Simulation summary

formula	case	method	remark	result
w-AlN	arsenic-on-aluminum substitution, charge state -2	r2SCAN meta-GGA	such values missed their lab check, which had only other elements	initial-state shift in Al 2p core-electron binding energy (ΔCEBE) from its perfect-crystal value, for a single atom 2.6 Å from the defect center -0.87 eV; initial-state shift in Al 2p core-electron binding energy (ΔCEBE) from its perfect-crystal value, for a single atom 2.7 Å from the defect center -0.86 eV; Al 2p core-electron binding energy shift ΔCEBE referenced to defect-free bulk (initial-state model, mean of 2 atoms at a distance of 2.9 Å from the defect centre) -0.91 eV; initial-state shift in Al 2p core-electron binding energy (ΔCEBE) from its perfect-crystal value, for a single atom 3.1 Å from the defect center -0.73 eV; average initial-state Al 2p core-level shift (CLS, binding-energy scale) from pristine bulk for 2 atoms in the shell 3.2 Å from the defect center, lower in value of the shell's 2 environments -0.86 eV; initial-state Al 2p core-level shift (CLS, binding-energy scale) from pristine bulk for one atom in the shell 3.2 Å from the defect center, higher in value of the shell's 2 site classes -0.71 eV
alpha-Al₂O₃	aluminum interstitial, charge state +1	r2SCAN meta-GGA	such values missed their lab check, which had only other elements	initial-state shift in Al 2p core-electron binding energy (ΔCEBE) from its perfect-crystal value, for a single atom 0.0 Å from the defect center -0.78 eV; initial-state shift in Al 2p core-electron binding energy (ΔCEBE) from its perfect-crystal value, for a single atom 2.2 Å from the defect center -2.02 eV; initial-state shift in Al 2p core-electron binding energy (ΔCEBE) from its perfect-crystal value, for a single atom 2.4 Å from the defect center 0.66 eV; Al 2p core-electron binding energy shift ΔCEBE referenced to defect-free bulk (initial-state model, mean of 6 atoms at a distance of 2.9 Å from the defect centre) 0.22 eV